Simulation summary

When LiCu2 (I4/mmm) is calculated with PET-OMat-S (machine-learned potential) (remark: without LO-TO splitting), the top zone-centre optical mode is 415 cm⁻¹.

We ran HSE06@PBE on BeCd3Zn2S6 (P3m1) and found that its calculated band gap Eg is 2.48 eV.

When ordered In0.5Ga0.5N (P6_3mc) (at 2 GPa) is calculated with DFT-PBEsol (remark: doubtful: the gap is so narrow that the bands may be inverted), the hole effective mass (harmonic mean over directions) is 0.693 m₀.

We ran WC on GeZrO4 (Pmmn) and found that its calculated band gap Eg is 1.34 eV.

When BaPbHf2O6 (P4/mmm) is calculated with DFT-PBEsol, the ΔHf is -3.06 eV atom⁻¹.

We ran DFT-PBEsol on a nanosheet of carbon (-3% biaxial strain in its plane) (remark: doubtful) and found that its workfunction is 4.04 eV.

When ordered Sn0.375Si0.625 (Pm) is calculated with optB86b-vdW, the volume per atom is 25.3 Å3/atom.

We ran TPSS on Pb2TiTaO6 (P4/mmm) (-1% uniaxial strain along [100]) (remark: doubtful) and found that its highest spin magnetic moment among all atomic sites is 0.438 μ_B.

When ordered Mn3In0.5Ga0.5C (P4/mmm) (+3% biaxial strain in the (001) plane) is calculated with DFT-PBE, the volume per atom is 12.1 Å3/atom.

When CdI2-type magnesium diiodide (-1.2% biaxial strain in the (0001) plane) is calculated with HSE06@PBE, the calculated minimum direct band gap is 4.817 eV.

When Hf2WTiO8 (Cmm2) (-3.6% uniaxial strain along [001]) is calculated with SCAN, the total magnetic moment per atom is 0.06 μ_B/atom.

We ran GLLB-SC on bismuth(III) chloride (Pm-3m) (+1% biaxial strain in the (001) plane) and found that its calculated minimum direct band gap is 2.367 eV.